Computed values

Q: What does r2SCAN+rVV10 give for Li3Ba2SrBi3 (space group P63/mcm)?
A: The D<sub>calc</sub> is 5.87 g cm⁻³, the formation energy with respect to competing phases is 10 meV per atom and the cohesive energy E<sub>c</sub> is 3.12 eV/atom.

Task: estimate the DFT (r2SCAN) result for Ti<sub>3</sub>Ag<sub>2</sub>Ge<sub>3</sub> (space group P1, no. 1).
Answer: D<sub>calc</sub> 7.15 g cm⁻³

Q: What does r2SCAN+rVV10 give for Ag2ZnCoS3 (space group Pm)?
A: The D<sub>calc</sub> is 5.94 g cm⁻³, the formation energy with respect to competing phases is 75 meV per atom, the cohesive energy E<sub>c</sub> is 3.61 eV/atom and the total DOS at the Fermi energy is 0.04 per eV per atom.

Q: What does DFT (r2SCAN) give for LaGaWO<sub>6</sub> (space group P6<sub>3</sub>/m, no. 176)?
A: The D<sub>calc</sub> is 6.87 g cm⁻³, the formation energy with respect to competing phases is 224 meV per atom and the cohesive energy E<sub>c</sub> is 6.08 eV/atom.